* InGaZnO4 (amorphous, low density, 5.53 g/cm³), Zn atom (neighbours O at 1.92, 1.96 and 2.15 Å; H at 1.61 Å; nearest metal Zn at 2.83 Å; 1.61 Å from the defect) at interstitial H (charge -1; as H on metal; nearest metals Zn at 1.6 Å, Zn at 1.7 Å, Zn at 2.9 Å, Zn at 3.1 Å and In at 3.3 Å): LAK on r2SCAN geometries (remark: such values missed their lab check; a learned potential made the glass; usually not the lowest form at this charge) QCC C_Q for Zn-67 25.2 MHz, electric field gradient asymmetry parameter 0.54